First-principles data

Pb2ZrVO6 (#107), gap: HSE06, wavelength: 589, thickness: 500 | r2SCAN+U with independent particles and HSE06's gap | electronic permittivity by independent particles 5.24
CsRbGeF6 (#156) | HSE06 | calculated least direct gap 8.45 eV | density 4.05 g/cm³